Simulation summary

With PET-MAD (a learned potential), we obtain for the silicon atom jump along Si(0)-Si(III)-O at the interface between Si(111) and SiO2 (model A, entry 10, with Si-Si distance 2.34 Å and Si-O-Si angle 131°) a formation energy with respect to the atom in crystalline silicon of 3.79 eV and an energy difference for the hop (final minus initial) of 0.155 eV.
Calculations on P hopping along Si⁰-Si³⁺-O at a Si(110)/SiO2 interface, model E (entry 50: Si-Si 2.38 Å, Si-O-Si 145°) with HSE06 (CP2K, on relaxed structures, arrangements: 3) yield a formation energy with respect to the atom in crystalline silicon of 2.10 eV and an energy difference for the hop (final minus initial) of 1.18 eV.
With PET-MAD (a learned potential), we obtain for Ge migration along Si⁴⁺-O-Si⁴⁺ in amorphous SiO2 containing an oxygen vacancy (across site 47, Si-O-Si angle 167°) a formation energy with respect to the atom in crystalline silicon of 3.73 eV and an energy difference for the hop (final minus initial) of -0.300 eV.